HSE06 predicts that C-site Se in 4H-silicon carbide (most stable configuration of each charge state) (remark: its two charges lie on unlike sites or axes; not checked against measurements) has a transition level above the valence band top at a hydrostatic volume change of -1.5% (+2/+1) of 2.483 eV, a transition level above the valence band top at a hydrostatic volume change of +1.5% (+2/+1) of 2.448 eV, a transition level above the valence band top at -2% biaxial strain in the (001) plane (+2/+1) of 2.411 eV, a transition level above the valence band top at +2% biaxial strain in the (001) plane (+2/+1) of 2.310 eV, a transition level above the valence band top at -1% strain under uniaxial stress along [100] in the most favourable orientation (+2/+1) of 2.396 eV and a transition level above the valence band top at +1% strain under uniaxial stress along [100] in the most favourable orientation (+2/+1) of 2.411 eV. a collision-limit estimate on ωB97M(2)//PBE0-D3(BJ) predicts that the gas-phase reaction GeEt4 → GeEt3 + Et (remark: not checked against measurements) has a log10 of an upper bound on the high-pressure rate constant in s⁻¹ (200 °C) of -15.3, a log10 of an upper bound on the high-pressure rate constant in s⁻¹ (300 °C) of -9.0 and a log10 of an upper bound on the high-pressure rate constant in s⁻¹ (400 °C) of -4.6. r²SCAN+rVV10 predicts that polar orthorhombic (Pca21) HfO2 with Ba on 3.12% of the cation sites and compensating vacancies on 1.56% of the O sites ((111) thin film under +1% epitaxial strain, equal biaxial, one Hf31BaO63 SQS supercell, single-domain, Cartesian 1 along the longest lattice vector of the polar cell, 3 along +P with fluorite as the zero of polarization) (remark: not checked against measurements) has a piezoelectric constant e33 of -1.36 C/m², a piezoelectric constant e31 of -1.91 C/m², a piezoelectric constant e32 of -1.64 C/m², a piezoelectric constant e15 of -0.34 C/m² and a piezoelectric constant e24 of 0.52 C/m². ωB97M-V//PBE0-D3(BJ) predicts that the gas-phase reaction Hf(iPr)(NMe2)3 → HfH(NMe2)3 + propene (remark: not checked against measurements) has an activation enthalpy at 298 K (one step) of 135.6 kJ/mol, a Gibbs energy of activation at 298 K and 1 bar (one step) of 140 kJ/mol, a Gibbs energy of activation at 500 K and 1 bar (one step) of 142 kJ/mol and a Gibbs energy of activation at 700 K and 1 bar (one step) of 145 kJ/mol.